DFT results

When tetragonal Sr$_{2}$LaAgF$_{8}$ (#139) is calculated with r2SCAN, the mean electron effective mass is 0.62 electron masses.

We ran r2SCAN on tetragonal ordered GaP$_{0.8}$Sb$_{0.2}$ (#119) and found that its mean electron effective mass is 0.20 electron masses.

When Cd3Zn4O7 (R3m) is calculated with r2SCAN (remark: doubtful: the gap is so narrow that the bands may be inverted), the mean electron effective mass is 0.09 electron masses.

When tetragonal Al$_{4}$NP$_{2}$As (#115) is calculated with BEEF-vdW, the mean electron effective mass is 0.20 electron masses.